formula & case & method & ¹³C isotropic hyperfine parameter a$_{iso}$ [MHz] & dipolar ¹³C hyperfine coupling constant T (A∥ = a$_{iso}$ + 2T) [MHz] & net unpaired spin inside the atomic Voronoi polyhedron [electrons] \\
\hline
zinc-blende SiC & B–B defect pair (B$_{Si}$–B$_{Si}$), 3C polytype, charge -1, spin 1/2, about Cs symmetry, nucleus: C with 4 Si at 1.88 to 1.90 Å, 2.96 Å from the atom with the most spin, mean of 2 alike & PBEsol on HSE06 geometries & 11.8 & 4.15 & 0.039 \\